DFT results

formula  symmetry  case  functional  remark  valence band maximum below the vacuum level [eV]
CdPb2Se2Te  Immm, No. 71  (010) slab, slab thickness = 6.1 Å  HSE  doubtful: this k-mesh is coarse for a metal  4.79
ZnCu2Sr2O2S2  I4/mmm, No. 139  (100) slab, slab thickness = 6.0 Å  GGA-PBEsol  -  3.82
Mg5CaSe6  C2/m, No. 12  (010) slab, slab thickness = 5.9 Å  HSE  -  5.04
CsBi2F7  -  (100) film, about 7 Å thick (on the ordered crystal's own axes), with Br for the outermost F  HSEsol  -  7.91
EuRbS2  R-3m, No. 166  (11-20) slab, slab thickness = 4.1 Å  GGA-PBEsol  -  4.44
HfO2  Pbcn  (100) surface, 9.8 Å film  TASK  -  7.66
ZnPS3  P-1  sheet, 2 layers  HSE06+D3  -  7.04
ReMoS4  Cm, No. 8  two-dimensional structure, layer number N = 1  HSE03  -  5.11